Task: estimate the TM result for WMoO5 in Amm2 (P = 2 GPa).
Answer: calculated E_gap 0.00 eV

Task: estimate the vdW-DF2 result for C5H4O3 in P21/c (P = 2 GPa).
Answer: hole eff. mass (directional harmonic avg.) 7.496 m_0

Task: estimate the PBEsol+SOC result for BaEu2Cu6Al3 in C2/m (+3.6% (010) biaxial strain).
Answer: DOS near EF (about ±0.4 eV) 1.251 states/eV per atom, maximum local spin moment 6.531 μ_B and maximum on-site orbital magnetic moment (absolute value) 0.378 μ_B

Task: estimate the DFT-HSE06 result for Au3VSSe3 in R3m.
Answer: bulk modulus B 34 GPa

Task: estimate the DFT-r2SCAN result for Fe2NiPt in P4/mmm.
Answer: DOS near EF (about ±0.2 eV) 0.610 states/eV per atom, mean Fermi speed 4.908 10⁵ m/s, DOS spin polarization near EF -55.74 %, GH 81.81 GPa, Young's modulus E in the Hill approximation 215.7 GPa and C11 246.0 GPa

Q: What does rigid-ion Morse (force field) give for BaSiO3 (barium metasilicate) in R-3m (+0.75% (0001) biaxial strain)?
A: The strain energy Es is 1.355 meV per atom and the average in-plane stress (tensile positive) is 2.310 GPa.

Task: estimate the DFT-PBEsol result for AgInBi in R3m (in the AgInSb lattice) (remark: doubtful: it relaxed to a cell whose proportions differ from the given one's by over 8%).
Answer: DOS near EF (about ±0.2 eV) 0.403 states/eV per atom and mean Fermi speed 10.27 10⁵ m/s

Q: What does MACE-MPA-0 (machine-learned potential) give for Mn2V2Se3S3 in Pm (remark: without LO-TO splitting)?
A: The ω_max(Γ) is 350 cm-1.

Q: What does DFT-r2SCAN give for MnFe2Co4Pt2 in P3m1?
A: The net magnetization is 1.89 μB per atom.

Q: What does DFT-r2SCAN give for CdHg3S2Te2 in R3m (uniaxial strain ∥ [1-100]: -1%)?
A: The strain energy Es is 0.302 meV per atom and the uniaxial stress σ (positive in tension) is -0.337 GPa.

Task: estimate the DFT-r2SCAN result for BaPb5ZrO8 in Immm.
Answer: formation enthalpy -1.83 eV per atom

Q: What does r2SCAN-L give for Pt5CuP in P4/mmm (remark: doubtful: it includes the strain energy of another functional's geometry)?
A: The formation enthalpy is -0.22 eV per atom.

Task: estimate the rSCAN result for In3Al3As4Sb2 in Cm.
Answer: calculated E_gap 0.33 eV

Q: What does DD-RSH-CAM give for C2H8ClNOGe in P-1 (at 4.5 GPa)?
A: The calculated smallest valence-to-conduction band gap at the same k-point is 7.665 eV.

Task: estimate the WC result for HfCo2P2 in I4/mmm.
Answer: formation enthalpy -0.94 eV per atom

Q: What does PBEsol+DMFT give for CoNi3 in I4/mmm?
A: The maximum long-time d-shell magnetic moment in the paramagnetic phase is 1.266 μ_B, the largest unscreened (instantaneous) d-shell local moment is 1.743 μ_B and the quasiparticle mass renormalization is 2.582.

Q: What does DFT-PBEsol give for Rh5TlAl4 in P4/mmm?
A: The mean atomic volume is 14.0 Å3/atom.

Task: estimate the DFT-HSE06 result for HgSe (mercuric selenide) in P63/mmc (remark: doubtful: it includes the strain energy of another functional's geometry).
Answer: formation enthalpy -0.19 eV per atom
When HgSe (F-43m) is measured, the formation enthalpy is -43.3 kJ/mol.

Task: estimate the DFT-HSE06 result for VCr2InB4 in Pmmm (remark: without LO-TO splitting).
Answer: ω_max(Γ) 904 cm-1

Q: What does SevenNet-0 (machine-learned potential) give for ReCo3 in P63/mmc?
A: The formation enthalpy is -0.02 eV per atom.

Q: What does DFT-PBEsol give for AgAlS2 (silver aluminium sulfide) in Pna21?
A: The average electron effective mass is 0.21 m_0.

Q: What does DFT (LDA) give for Mg6Si2NF in Fm-3m (+0.8% biaxial strain in the (111) plane)?
A: The calculated E_gap is 0.00 eV.

Q: What does DFT (LDA) give for NbTi2O6 in P312 (remark: doubtful: the cells may be in different spin or electronic states, so their differences needn't come from the stated change)?
A: The DOS near EF (about ±0.2 eV) is 0.647 states/eV per atom.

Q: What does DFT-r2SCAN give for FeNi5 in P4/mmm (+3% biaxial strain in the (001) plane)?
A: The DOS near EF (about ±0.2 eV) is 1.007 states/eV per atom, the DOS spin polarization near EF is -69.71 % and the maximum local spin moment is 2.926 μ_B.

Q: What does rev-vdW-DF2 give for Pt5SSe8Te in P3m1?
A: The mean atomic volume is 20.6 Å3/atom.

Q: What does GW (G₀W₀@r2SCAN) give for Ga3Al2P4Sb in Imm2 (+1.5% (001) biaxial strain)?
A: The calculated E_gap is 1.63 eV.

Q: What does DFT-r2SCAN give for bixbyite indium(III) oxide in Ia-3 (+0.75% (111) biaxial strain)?
A: The lattice parameter a is 10.21 Å, the crystallographic density Dx is 6.942 g/cm³, the nearest-neighbor distance averaged over all atoms is 2.147 Å, the shortest In–neighbor distance in the first coordination shell is 2.133 Å, the maximum first-shell In–neighbour separation r_max is 2.244 Å and the lattice strain Δd/d0 of the (111) planes is -0.731 %.
In the lab, unstrained In2O3 (C-rare earth, Ia-3) shows a = 10.117 Å (298 K). In the lab, unstrained In2O3 (Ia-3) shows a density of 7.2 g/cm³.

Q: What does PBEsol+D3 give for InGa3P2As2 in P3m1?
A: The calculated E_gap is 0.60 eV.

Task: estimate the DFT-PBEsol result for PNi2GaO6 in R3.
Answer: bulk modulus B 208 GPa

Task: estimate the DFT-PBEsol result for MnAg3 in I4/mmm (remark: not the ground state).
Answer: minimum optical phonon frequency ω_min at the Γ point (imaginary modes negative) 84.16 cm-1

Task: estimate the BEEF-vdW result for Ag3Ni2F7 in I4/mmm (P = 16 GPa).
Answer: mean atomic volume 12.0 Å3/atom

Q: What does DFT-HSE06 give for MnP-type molybdenum monoarsenide in Pnma?
A: The DOS near EF (about ±0.2 eV) is 0.348 states/eV per atom.